Simulation summary

InGa2B2P5 in R3m, (11-20) surface, 7.3 Å film by LDA → conduction band minimum below the vacuum level 4.64 eV
CdCN2(11-20) surface in R-3m, No. 166, 15.9 Å thin film by r²SCAN → conduction band minimum below the vacuum level 2.53 eV
lithium copper oxide (Li5CuO4) in P-1, No. 2, (1 0 0) slab, 13.2 Å thin film by HISS → conduction band minimum below the vacuum level 2.59 eV
ThS2 in Fm-3m, (311) surface, 11.9 Å film by PBEsol → conduction band minimum below the vacuum level 3.32 eV
GeBiTe3 in P-31m, No. 162, 2D slab, 3-layer-thick film by r2SCAN+D3(BJ) → conduction band minimum below the vacuum level 4.30 eV
LuNaPo2(11-20) surface in R-3m, No. 166, 6.6 Å thin film by r²SCAN → conduction band minimum below the vacuum level 3.35 eV
GaZn2PN4(1 0 0) surface in I-4, No. 82, 11.1 Å thin film by r²SCAN → conduction band minimum below the vacuum level 5.25 eV
ordered In0.8Ga0.2N(1 0 0) surface in Imm2, No. 44, 5.2 Å thin film by r²SCAN → conduction band minimum below the vacuum level 4.51 eV
magnesium mercury telluride (MgHg2Te3) in Cc, No. 9, (0 1 0) slab, 6.9 Å thin film by PBEsol → conduction band minimum below the vacuum level 3.85 eV
zircon VGdO4(1 0 0) surface, 3.6 Å thin film by PBEsol+SOC → conduction band minimum below the vacuum level 4.02 eV
In3SeF7, 2D slab by LDA (remark: doubtful) → conduction band minimum below the vacuum level 4.65 eV
InAlSe2 in P-1, (010) surface, 15.1 Å film by r²SCAN → conduction band minimum below the vacuum level 4.07 eV